First-principles data

ωB97X-D3(BJ) predicts that gaseous ZrH(vinyl)3 (name: hydridotrivinylzirconium) has a Hirshfeld charge on the Zr atom of 0.53 e, a Hirshfeld charge on the lone H on the central Zr of -0.20 e and a Hirshfeld charge on each vinyl ligand of -0.11 e.